Calculated properties

DFT-HSE06 run on AgCu5 (Pmmm) finished: density of states within about 0.2 eV of the Fermi energy = 0.226 states/eV per atom
DFT-r2SCAN run on Hf2TaSe3Te3 (P3m1), -4.5% biaxial strain in the (0001) plane (remark: doubtful) finished: density of states within about 0.2 eV of the Fermi energy = 0.410 states/eV per atom
DFT-r2SCAN run on HfZn7 (Fm-3m, cubic) finished: density of states within about 0.2 eV of the Fermi energy = 0.541 states/eV per atom
mBEEF run on W5TiAl2 (P-4m2, tetragonal) finished: density of states within about 0.2 eV of the Fermi energy = 0.456 states/eV per atom
DFT-PBEsol run on Nb2In (I4/mmm, tetragonal) finished: density of states within about 0.2 eV of the Fermi energy = 0.885 states/eV per atom, avg. Fermi velocity vF = 3.279 10⁵ m/s, arithmetic mean of the Voigt and Reuss shear moduli = 67.23 GPa, Young's modulus (Voigt–Reuss–Hill average) = 174.7 GPa, C11 = 213.4 GPa, C12 = 147.2 GPa
DFT-PBEsol run on Mg2Cu3S4Te (R3m, rhombohedral), +3% uniaxial strain along [0001], other dimensions held finished: density of states within about 0.2 eV of the Fermi energy = 0.619 states/eV per atom, energy relative to the unstrained structure = 6.154 meV per atom, σ (uniaxial, tension positive) = 3.165 GPa
DFT-PBEsol run on Rh7Al (Fm-3m, cubic) finished: density of states within about 0.2 eV of the Fermi energy = 0.955 states/eV per atom, arithmetic mean of the Voigt and Reuss shear moduli = 152.6 GPa, Young's modulus (Voigt–Reuss–Hill average) = 386.1 GPa, C11 = 412.2 GPa, C12 = 204.3 GPa, C44 = 197.4 GPa
HSE03 run on NbIrAgPt (Pmmm, orthorhombic), on the lattice of NbIrRhPt finished: density of states within about 0.2 eV of the Fermi energy = 0.796 states/eV per atom, avg. Fermi velocity vF = 3.655 10⁵ m/s
DFT-PBEsol run on VMoSi4 (C2/m, monoclinic) finished: density of states within about 0.2 eV of the Fermi energy = 0.352 states/eV per atom, arithmetic mean of the Voigt and Reuss shear moduli = 160.9 GPa, Young's modulus (Voigt–Reuss–Hill average) = 381.2 GPa, ħω_p (directional average) = 3.555 eV, product of resistivity and electron mean free path, averaged over directions = 16.92 10⁻¹⁶ Ω m², ν (Hill average) = 0.185
DFT (LDA) run on TiRhSn (P63/mmc), on the lattice of TiRhGe finished: density of states within about 0.2 eV of the Fermi energy = 0.632 states/eV per atom
DFT-HSE06 run on ZnLaAg2 (R-3m, rhombohedral) finished: density of states within about 0.2 eV of the Fermi energy = 0.643 states/eV per atom, avg. Fermi velocity vF = 6.060 10⁵ m/s, arithmetic mean of the Voigt and Reuss shear moduli = 23.21 GPa, Young's modulus (Voigt–Reuss–Hill average) = 61.78 GPa, C11 = 104.4 GPa, C12 = 54.13 GPa
DFT-PBEsol run on Sr2Zn2In2GaSn3 (C2, monoclinic) finished: density of states within about 0.2 eV of the Fermi energy = 0.293 states/eV per atom, arithmetic mean of the Voigt and Reuss shear moduli = 17.11 GPa, Young's modulus (Voigt–Reuss–Hill average) = 45.86 GPa, ν (Hill average) = 0.340, vL (polycrystal) = 3.345 km/s, transverse elastic wave velocity in the polycrystal = 1.647 km/s
OFR2 run on YMn2Ga2C (P4/mmm, tetragonal), -3% uniaxial strain along [100] finished: density of states within about 0.2 eV of the Fermi energy = 0.760 states/eV per atom, degree of spin polarisation around EF = 18.09 %
mBEEF run on YAg (Pm-3m, cubic) finished: density of states within about 0.2 eV of the Fermi energy = 0.596 states/eV per atom, avg. Fermi velocity vF = 6.128 10⁵ m/s, ħω_p (directional average) = 5.125 eV, product of resistivity and electron mean free path, averaged over directions = 12.44 10⁻¹⁶ Ω m²
DFT-r2SCAN run on ordered Ta0.2Nb0.8 (I4/mmm, tetragonal), on the lattice of TaMo4 finished: density of states within about 0.2 eV of the Fermi energy = 1.249 states/eV per atom, ħω_p (directional average) = 9.305 eV, ħω_p,ab = 9.461 eV, Drude ħω_p (c-axis component) = 8.985 eV, product of resistivity and electron mean free path, averaged over directions = 3.989 10⁻¹⁶ Ω m², basal-plane ρλ = 3.819 10⁻¹⁶ Ω m²
DFT-r2SCAN run on MoP2 (Cmc2_1, orthorhombic), +2.25% shear strain between [001] and [010] finished: density of states within about 0.2 eV of the Fermi energy = 0.161 states/eV per atom, ħω_p (directional average) = 2.124 eV, product of resistivity and electron mean free path, averaged over directions = 46.61 10⁻¹⁶ Ω m², energy relative to the unstrained structure = 3.648 meV per atom, shear stress τ = 3.517 GPa
DFT-r2SCAN run on SrCu2GaSn (Imm2, orthorhombic), on the lattice of SrAg2GaSn finished: density of states within about 0.2 eV of the Fermi energy = 0.498 states/eV per atom
r²SCAN+D3(BJ) run on 3R-TaSe2 (R3m) finished: density of states within about 0.2 eV of the Fermi energy = 0.764 states/eV per atom, avg. Fermi velocity vF = 2.741 10⁵ m/s
DFT-HSE06 run on beta-Ti3Au (Pm-3n, cubic) finished: density of states within about 0.2 eV of the Fermi energy = 0.626 states/eV per atom
HSE03 run on MnRu4Ga3 (R-3m), on the lattice of MnCo4Ga3 finished: density of states within about 0.2 eV of the Fermi energy = 0.615 states/eV per atom, degree of spin polarisation around EF = 59.13 %, largest local magnetic moment (spin contribution) = 3.788 Bohr magnetons
optB88-vdW run on LaCo2B2 (I4/mmm, tetragonal) finished: density of states within about 0.2 eV of the Fermi energy = 0.440 states/eV per atom
TPSS run on NbRuSi (P4/nmm, tetragonal) finished: density of states within about 0.2 eV of the Fermi energy = 0.726 states/eV per atom
DFT-r2SCAN run on beta-WB (Cmcm, orthorhombic), +0.5% uniaxial strain along [001] finished: density of states within about 0.2 eV of the Fermi energy = 0.367 states/eV per atom, avg. Fermi velocity vF = 7.053 10⁵ m/s, energy relative to the unstrained structure = 0.306 meV per atom, σ (uniaxial, tension positive) = 2.098 GPa
DFT (LDA) run on ScRhGe (P-62m) finished: density of states within about 0.2 eV of the Fermi energy = 0.422 states/eV per atom
optB88-vdW run on MnRh2Al3 (P4/mmm), +1.5% biaxial strain in the (001) plane finished: density of states within about 0.2 eV of the Fermi energy = 0.406 states/eV per atom, degree of spin polarisation around EF = -7.50 %, largest local magnetic moment (spin contribution) = 2.206 Bohr magnetons
DFT-r2SCAN run on In3BSbAs3 (R3m) finished: density of states within about 0.2 eV of the Fermi energy = 0.023 states/eV per atom
vdW-DF-cx run on ZrInSn (Cmcm, orthorhombic) finished: density of states within about 0.2 eV of the Fermi energy = 0.518 states/eV per atom
DFT-r2SCAN run on HfZrCSb (P-6m2) finished: density of states within about 0.2 eV of the Fermi energy = 0.454 states/eV per atom
DFT-r2SCAN run on Ca2NbO4 (I4/mmm, tetragonal) finished: density of states within about 0.2 eV of the Fermi energy = 0.398 states/eV per atom
DFT-r2SCAN run on YZrAl (P4/nmm, tetragonal) finished: density of states within about 0.2 eV of the Fermi energy = 0.929 states/eV per atom, ħω_p (directional average) = 2.877 eV, ħω_p,ab = 2.972 eV, Drude ħω_p (c-axis component) = 2.677 eV, product of resistivity and electron mean free path, averaged over directions = 19.12 10⁻¹⁶ Ω m², basal-plane ρλ = 18.57 10⁻¹⁶ Ω m²
revTPSS run on ZrVGe (P4/nmm, tetragonal) finished: density of states within about 0.2 eV of the Fermi energy = 0.464 states/eV per atom
optPBE-vdW run on Hf2V3Mn (R-3m, rhombohedral) finished: density of states within about 0.2 eV of the Fermi energy = 1.300 states/eV per atom